Computed values

Nb2WSe4Br2 (No. 8) by r2SCAN+rVV10 => magnetic moment per atom 0.00 Bohr magnetons per atom
K3AgO (No. 221) by r2SCAN+rVV10 => ρ 2.77 g/cc, decomposition energy (negative if stable) 94 meV atom⁻¹, cohesive energy of the solid 2.39 eV/atom